Simulation summary

Formula, Symmetry, System, Functional, Result
DyCu2Si2, I4/mmm, -, r2SCAN+rVV10, work of adhesion to Cu(001) (r2SCAN+rVV10) 3.13 J m-2; excess energy per unit area of the interface with copper (001) at the r²SCAN+rVV10 level 0.73 J m-2; wetting ratio with the copper (001) surface calculated using r2SCAN with the rVV10 van der Waals correction 0.76
DyScRu2Os2Si2C2, Amm2, "partner: Cu(001), face: (1 0 0)", r2SCAN+rVV10, work of adhesion to Cu(001) (r2SCAN+rVV10) 3.78 J m-2
DyRu2SiC, Cmcm, "partner: Cu(001), face: (0 1 0)", r2SCAN+rVV10, work of adhesion to Cu(001) (r2SCAN+rVV10) 3.73 J m-2